DFT (PBEsol) gives NaSnHBr₂ in P4/mmm a mean atomic volume of 27.0 Å³ per atom.